Computed values

When the recoil ejection of F from the surface of initially bare amorphous InGaZnO4, then modified (added HF: 6.0 per nm²) (kick along the outward normal to the F atom, which has 1 F-Zn and 1 F-In bonds to the surface and lies 0.38 Å below the highest atom, 1.16 nm² cell at 0 K) is calculated with r²SCAN (remark: a learned potential made the glass; on a coarse k-mesh that may miss the band edges), the theoretical band gap Eg of the slab prior to recoil is 2.27 eV.
We ran r²SCAN on the recoil ejection of O from the surface of (001)-oriented fluorinated monoclinic HfO2 with 7.6 bridging F per nm² (25° off-normal (outward) kick at a random open azimuth on the O atom 0.21 Å under the highest atom, 2-fold O-Hf bonded to the surface, 1.06 nm² surface cell at 0 K) (remark: on a coarse k-mesh that may miss the band edges) and found that its theoretical band gap Eg of the slab prior to recoil is 4.82 eV.
When the recoil ejection of SiI from the surface of Si(111), with one H on each top Si atom, then modified (H replaced by I: 0.9 per nm²) (kick along the outward normal to the group SiI as a whole, which has 3 Si-Si bonds to the surface and whose Si lies 2.49 Å below the highest atom, 1.15 nm² cell at 0 K) is calculated with r²SCAN (remark: on a coarse k-mesh that may miss the band edges), the theoretical band gap Eg of the slab prior to recoil is 1.46 eV.